Computed values

crystal & symmetry & system & method & remark & result \\
\hline
rhombohedral Mg$_{2}$Ti$_{3}$AlS$_{8}$ & R-3m & $\mathrm{Mg_{Ti}}^{0}$ center, 28-atom supercell, referenced to the pure elements & TM & doubtful: it includes the strain energy of another functional's geometry & formation energy -0.03 eV \\
cubic ScAuZnIn & F-43m & - & r2SCAN+SOC & doubtful: it includes the strain energy of another functional's geometry & formation energy -0.52 eV/atom \\